Computed values

The (331) surface of Fe2TiAl (space group Fm-3m, No. 225) was studied in DFT (r2SCAN), where its E_vac − EF equals 4.12 eV.
Within DFT (r2SCAN), the (100) surface of MnFe (space group Pmmn, No. 59) is found to have a γ_surf of 1.99 J/m^2.
Ca3NbO5 (space group P21/c, No. 14) was studied in DFT (r2SCAN), where its theoretical density equals 4.12 g cm⁻³ and its signed distance to the hull of all other phases (positive above) equals 64 meV atom⁻¹.
The (20-1) surface of V2GeAs (space group P21/m, No. 11) was studied in DFT (r2SCAN), where its E_vac − EF equals 4.63 eV.